{"compound": "adsorbate-free Co (0001) facet", "system": "surface Co atom (bonded to 9 Co, and to Cl of the adsorbate; 0.1 Å above the adsorbate-free surface's top heavy atom; one of 4 alike) beside intact adsorbed TaCl5, θ = 1.19 nm⁻²", "method": "PBEsol ΔSCF on r2SCAN+rVV10 geometries", "remark": "its lab check passed, but had no case like this; about the mean of a spin-split line", "cobalt 2p3/2 core-electron binding energy shift (ΔCEBE) from the same level in the substrate [eV]": -0.22}